Computed values

Crystal; Space group; Case; Theory; Remark; Result
tetragonal ordered Hf0.25Ti0.75; P4/mmm; -; DFT (PBEsol); -; density of states within about 0.2 eV of the Fermi level 1.800 states/eV per atom
trigonal Au3In4Sn2; P-3m1; uniaxially strained by +2.25% along [0001], zero transverse strain; DFT (PBE); -; density of states within about 0.2 eV of the Fermi level 0.385 states/eV per atom
hexagonal NiSe; P63/mmc; -; rev-vdW-DF2; -; "density of states within about 0.2 eV of the Fermi level 0.644 states/eV per atom; mean Fermi velocity 4.101 10⁵ m/s; energy relative to the R3m structure 40.44 meV/atom"
tetragonal La2BiAlO6; P4/mmm; P = 3 GPa; r2SCAN meta-GGA; doubtful; density of states within about 0.2 eV of the Fermi level 0.285 states/eV per atom
trigonal Hf2TiN3; P-3m1; -4.5% (0001) biaxial strain, out-of-plane dimension fixed; WC; -; density of states within about 0.2 eV of the Fermi level 0.296 states/eV per atom
tetragonal AuSb3; I4/mmm; -; DFT (PBEsol); -; "density of states within about 0.2 eV of the Fermi level 0.607 states/eV per atom; mean Fermi velocity 9.279 10⁵ m/s"
hexagonal TeP2; P6_3/mmc; -; DFT (PBE); -; density of states within about 0.2 eV of the Fermi level 0.555 states/eV per atom
orthorhombic ScAlTe2H2; Pmm2; P = 8 GPa; vdW-DF-cx; -; density of states within about 0.2 eV of the Fermi level 0.165 states/eV per atom
Hf2VC3; P-3m1; -; revPBE; -; density of states within about 0.2 eV of the Fermi level 0.380 states/eV per atom
monoclinic TiIrNi2Si4; Pm; at the lattice parameters of TiIrPd2Si4; DFT-LDA; -; density of states within about 0.2 eV of the Fermi level 0.352 states/eV per atom
trigonal AlBNSb; P3m1; -; DFT (PBE); -; density of states within about 0.2 eV of the Fermi level 0.176 states/eV per atom
cubic mercury(I) fluoride; F-43m; -; r2SCAN meta-GGA; -; "density of states within about 0.2 eV of the Fermi level 0.389 states/eV per atom; mean Fermi velocity 6.264 10⁵ m/s"